First-principles data

According to DFT-LDA, a (0 1 0) slab of monoclinic Ge₂BiSbTe₅ (No. 8) (12.1-Å-thick slab) has an ionization potential of 4.87 eV.
According to GGA-PBE, Cd-site Au (site 2 of 2) in monoclinic ordered Mg₀.₂Cd₀.₈O (No. 12) (1-in-12 replacement) (remark: doubtful) has a DOS within ~0.4 eV of EF of 0.100 states/eV per atom.